Calculated properties

Compound & Space group & System & Method & VBM depth below vacuum [eV] \\
\hline
monoclinic CsTlF$_2$ & C2/m & (001) face, 16.2 Å thick & HSE & 6.27 \\
orthorhombic Ca$_2$VO$_4$ & Pbam & (010) face, 4.6 Å thick & HSEsol & 4.22 \\
orthorhombic Ga$_3$As$_2$Sb & Cmc2$_1$ & (110) face, 8.1 Å thick & r²SCAN & 5.24 \\
tetragonal In$_2$AlAs$_2$Sb & I$\bar{4}$m2 & (100) face, 10.8 Å thick & r2SCAN+SOC & 4.84 \\